{"formula": "BaSrMgB₂S₆", "sg": "Cm", "xc": "DFT (r2SCAN)", "remark": "doubtful: the cell and its end members may not have kept one structure", "alloy formation enthalpy from the C2/m parent compounds Ba₂MgB₂S₆ and Sr₂MgB₂S₆ [meV atom⁻¹]": 2.819}